With r2SCAN, we obtain for Fe₇Ni in Fm3̄m, cubic (remark: not the ground state) an atomic volume of 11.9 Å³ per atom.

Calculations on CsNbI₅Cl in P1, triclinic (using the RbNbI₅Cl cell parameters) with M05-2X yield a computed lowest direct band-gap energy E_dir of 3.827 eV.